Compound, Symmetry, Case, Theory, Lowest Γ-point phonon frequency excluding acoustic modes (imaginary reported as negative) [cm⁻¹]
Ba2Bi3, Immm, "+2% biaxial strain in the (001) plane, other dimensions held", DFT-PBEsol, 38.79
Zn4S3Te, R3m, -, DFT-HSE06, 42.81